DFT results

At the ωB97X level, YScCO [#186] shows a calculated band gap Eg of 6.79 eV.

According to evGW0@r²SCAN, C4H12Br4FeP [#216] (at 1 GPa) has a calculated band gap Eg of 5.51 eV.

At the LDA level, TaPt7 intermetallic [#225] shows a calculated band gap Eg of 0.00 eV.

At the r2SCAN level, NbCu3 [I4/mmm] shows a calculated band gap Eg of 0.00 eV.